Computed values

When ordered Hg0.2Zn0.8Te in R3m, #160 (under uniaxial strain of +2% in the [0001] direction, other dimensions fixed) is calculated with DFT (PBEsol) (remark: doubtful: the gap is so narrow that the bands may be inverted), the electron effective mass m* is 0.04 m_0.

We ran DFT (LDA) on Mo2 S8 Zr1 in P-3m1, #164 and found that its electron effective mass m* is 0.73 m_0.

When Al2 F8 Hf1 in C2/m, #12 ((010) in-plane biaxial strain of -2%) is calculated with TM (remark: doubtful), the electron effective mass m* is 3.75 m_0.

We ran MVS on Bi1 C2 O3 in C2/m, #12 (remark: doubtful) and found that its electron effective mass m* is 2.44 m_0.

When InAl2As2Sb in Cm (on the lattice of InAl2P2Sb) is calculated with hybrid DFT (HSE06) (remark: doubtful), the electron effective mass m* is 0.32 m_0.

When Zn4O3S in I-42m (+1.6% uniaxial strain along [110], other dimensions held) is calculated with optB88-vdW, the electron effective mass m* is 0.14 m_0.

When La1 N2 O2 Si1 Y1 in P3m1, #156 is calculated with hybrid DFT (HSE06), the electron effective mass m* is 0.49 m_0.

When Al1 H6 K1 Ru1 in P312, #149 is calculated with TASK, the electron effective mass m* is 0.88 m_0.

When In6WO12 in R-3 (+5.4% shear strain between [1-100] and [0001]) is calculated with mBJ (remark: doubtful: the k-points may have missed a band edge, or a crossing of bands), the electron effective mass m* is 0.39 m_0.

When Al1 Ge3 H12 N1 in R3m, #160 is calculated with mBJ (remark: doubtful), the electron effective mass m* is 1.52 m_0.

We ran DFT (r2SCAN) on Sc4SiO8 in C2/m and found that its electron effective mass m* is 2.47 m_0.

We ran DFT (PBEsol) on In2 N4 Sc1 Y1 in R3m, #160 and found that its electron effective mass m* is 0.38 m_0.